When the gas-phase silylation Cu(iPr-amd) + SiH4 → Cu(SiH3) + HiPr-amd (HiPr-amd: N,N'-diisopropylacetamidine, iPr-amd: N,N'-diisopropylacetamidinate) is calculated with ωB97X-D3(BJ), the Cu–Si internuclear separation for the new bond in the first-listed product is 2.25 angstrom, the Mayer bond order of the new Cu-Si bond in the first product is 1.07, the q_Cu (Hirshfeld, product 1) is 0.23 e, the newly formed H–N bond distance in product 2 is 1.01 angstrom and the second-product Mayer bond order for the newly created H–N bond is 0.98.